Simulation summary

When Rb (Im-3m) is calculated with r2SCAN meta-GGA, the cohesive energy is 0.75 eV atom⁻¹. Measurements on it find a cohesive energy of 82 kJ/mol (sublimation energy).
When dhcp La (P63/mmc) is calculated with r2SCAN meta-GGA, the cohesive energy is 3.93 eV atom⁻¹. Experiment gives it a cohesive energy of 4.491 eV per atom (0 K).
We ran r2SCAN meta-GGA on LiZnN (F-43m) and found that its cohesive energy is 2.99 eV atom⁻¹.
When triclinic Ba6Al4(B6O13)(B6O14)(BO3)2 (P-1, triclinic) is calculated with r2SCAN meta-GGA, the cohesive energy is 6.56 eV atom⁻¹.
We ran r2SCAN+rVV10 on zinc-blende CdTe and found that its cohesive energy is 2.43 eV atom⁻¹. In experiments on it, the cohesive energy is 2.2 eV per atom.
When rock-salt KCl is calculated with r2SCAN meta-GGA, the cohesive energy is 3.31 eV atom⁻¹. Experimentally, it has a cohesive energy of 647.67 kJ/mol (enthalpy of atomisation at 298 K).
When hexagonal LaBr3 is calculated with r2SCAN+rVV10, the cohesive energy is 4.47 eV atom⁻¹. Measurements on it find a cohesive energy of 4.32 eV per atom (heats of formation).
We ran r2SCAN meta-GGA on orthorhombic BaV2O5(SeO3) (Pnma, orthorhombic) and found that its cohesive energy is 5.36 eV atom⁻¹.
When half-Heusler TiNiSb is calculated with r2SCAN meta-GGA, the cohesive energy is 4.52 eV atom⁻¹.
We ran r2SCAN meta-GGA on ScRh3 (Pm-3m) and found that its cohesive energy is 5.73 eV atom⁻¹.
We ran r2SCAN meta-GGA on cubic SnTe and found that its cohesive energy is 3.03 eV atom⁻¹. In the lab, SnTe (Fm-3m) shows a cohesive energy of 568 kJ/mol (heats of formation).
When zinc-blende GaP (F-43m) is calculated with r2SCAN+rVV10, the cohesive energy is 3.80 eV atom⁻¹. In experiments on GaP (F-43m), the cohesive energy is 174 kcal/mol, or 3.77 eV per atom (zincblende).
We ran r2SCAN+rVV10 on B20 MnSi (P213) and found that its cohesive energy is 4.51 eV atom⁻¹.
When monoclinic K4Ge(P2S6)2 (C2/c, monoclinic) is calculated with r2SCAN+rVV10, the cohesive energy is 3.60 eV atom⁻¹.
We ran r2SCAN+rVV10 on wurtzite CdS (P6_3mc, hexagonal) and found that its cohesive energy is 2.99 eV atom⁻¹. Experimentally, it has a cohesive energy of 2.84 eV per atom (heats of formation).
We ran r2SCAN+rVV10 on fcc Pt and found that its cohesive energy is 6.12 eV atom⁻¹. Experiment gives it a cohesive energy of 564 kJ/mol (fcc, 0 K).